Simulation summary

Calculations on BaSrCu₂O₈ (space group P1) with PBEsol (remark: doubtful: it relaxed to a cell whose proportions differ from the given one's by over 8%) yield an E_form of -1.24 eV atom⁻¹.
Calculations on a nickel-for-cobalt substitution in L21 MnCo₂Al (with 25% nickel) with r2SCAN yield a DOS within ~0.4 eV of EF of 0.413 states/eV per atom, a DOS spin polarization near EF of 48.79 %, a total spin magnetic moment of the cell of 9.031 μB and a maximum spin magnetic moment on a single atom of 3.014 μB.
With HSE06, we obtain for N substituting for B in AlB2-type ScB2 (space group P6/mmm) (1 in 16) a DOS within ~0.4 eV of EF of 0.214 states/eV per atom.
Calculations on a (101̄0) surface slab of beryllium nitride (film thickness ~7 Å) with HISS yield a computed E_gap of 4.35 eV.